DFT results

formula, space group, system, method, result
Ni2PtAg3Bi6, R-3, +0.5% biaxial strain in the (0001) plane, r²SCAN, lowest Γ-point phonon frequency excluding acoustic modes (imaginary reported as negative) 54.45 cm⁻¹
WPtSrO6, P312, -, r²SCAN, lowest Γ-point phonon frequency excluding acoustic modes (imaginary reported as negative) 95.31 cm⁻¹; one-third of the trace of the high-frequency dielectric tensor 4.792; n∞ (orientational average) 2.189; refractive index difference ne − no -0.568
AgPt2Pd2La, Imm2, -, GGA-PBEsol, lowest Γ-point phonon frequency excluding acoustic modes (imaginary reported as negative) 61.68 cm⁻¹
beta-MoGe2, I4/mmm, -0.8% uniaxial strain along [001], SevenNet-0 (machine-learned potential), lowest Γ-point phonon frequency excluding acoustic modes (imaginary reported as negative) 91.89 cm⁻¹